With r2SCAN meta-GGA, we obtain for Na2UPuS4 (P2/m) a cell volume per atom of 23.9 A^3/atom. Calculations on BaAlSi4O3N5 (#36) with r2SCAN meta-GGA yield a bulk modulus B of 149 GPa.